DFT results

α′-AlH$_3$, neutral hydrogen vacancy defect (VH) (site 4 of 4), 72-atom cell, Al-rich growth conditions
functional: vdW-DF
remark: doubtful: it includes the strain energy of another functional's geometry
E$_f$: 1.2 eV

Ca$_3$Cu$_7$ZnAg (R-3m)
functional: PET-OMAD-S (machine-learned potential)
Hill shear modulus: 30.50 GPa
Young's modulus (Voigt–Reuss–Hill average): 80.96 GPa
c$_{11}$: 116.6 GPa
c$_{12}$: 59.10 GPa
c$_{13}$: 52.80 GPa
c$_{33}$: 141.4 GPa